DFT results

We ran PBE+D3(BJ) on alpha-quartz SiO₂ in No. 154 and found that its E − E(P3121) is 0.00 meV/atom.

We ran DFT (LDA) on InGaTe2 in P-6m2 and found that its mean atomic volume is 31.8 Å³ per atom.

When BiSbTe₂ in No. 156 is calculated with MACE-MPA-0+D3(BJ) (machine-learned potential) (remark: without LO-TO splitting), the maximum zone-center phonon frequency (no LO-TO splitting) is 168 1/cm.

When a 2D form of Pb₂SSe is calculated with PBE0@PBE (remark: doubtful), the valence band maximum below the vacuum level is 4.84 eV.

We ran DFT-r2SCAN on Cd3F2Br4 in I4/mmm and found that its static k value is 13.5.

When In₂AlGaO₆ in No. 146 is calculated with DFT-PBEsol, the mean atomic volume is 10.6 Å³ per atom.

We ran DFT-PBEsol on Pt₃NiAl₄ in No. 146 (under biaxial strain of -1.2% in the (0001) plane) (remark: doubtful) and found that its N(E) within ~0.2 eV of EF is 0.186 states/eV per atom.

We ran DFT-PBEsol on orthorhombic BaBr2 in Pnma (at 4 GPa) and found that its maximum first-shell bond length around barium is 3.494 Å and its relative change in volume ΔV/V0 is -10.12 %.

We ran DFT-r2SCAN on Ta₂Nb₃P₅ in No. 12 and found that its mass density is 8.083 g/cc, its average nearest-neighbour interatomic distance is 2.471 Å, its lattice constant a is 12.05 Å, its lattice parameter b is 3.557 Å, its cell parameter along the c axis is 8.743 Å and its β (conventional cell) is 119.3 degrees.

When ZrNi₃GeSi₃ in No. 6 is calculated with MACE-MPA-0 (machine-learned potential) (remark: without LO-TO splitting), the maximum zone-center phonon frequency (no LO-TO splitting) is 395 1/cm.

When TiPt2CoSi4 in Pm (+1.5% uniaxial strain along [010], other dimensions held) is calculated with DFT-PBE, the average nearest-neighbour interatomic distance is 2.414 Å, the shortest Co nearest-neighbour distance is 2.337 Å and the maximum first-shell bond length around cobalt is 2.444 Å.

When Si₂GeO₆ in No. 21 (under biaxial strain of +1% in the (001) plane) is calculated with DFT (LDA), the lattice constant a is 5.162 Å, the lattice parameter b is 9.074 Å, the cell parameter along the c axis is 5.575 Å, the mass density is 2.859 g/cc, the average nearest-neighbour interatomic distance is 1.624 Å and the shortest Si nearest-neighbour distance is 1.609 Å.